Calculated properties

According to DLPNO-CCSD(T)/CBS//B3LYP-D4 plus ωB97M-V/SMD solvation, the process Si(OH)2(OSiH3)(CH2NH2) + H2O → Si(OH)3(CH2NH2) + SiH3(OH) in the aqueous phase (undissociated molecules at 1 mol/L in pure water, no explicit solvent) (remark: checked against only a few measurements) has a Gibbs energy of reaction at 25 °C of 8.3 kJ/mol.
At the DLPNO-CCSD(T)/CBS//B3LYP-D4 plus ωB97M-V/SMD solvation level, Si(OH)2(NH2)(N(SiH3)2) + H2O2 → Si(OH)2(NH2)(OOH) + SiH3(NHSiH3) (in water) (undissociated molecules at 1 mol/L in pure water, no explicit solvent) (remark: checked against only a few measurements) shows a Gibbs energy of reaction at 25 °C of -20.1 kJ/mol.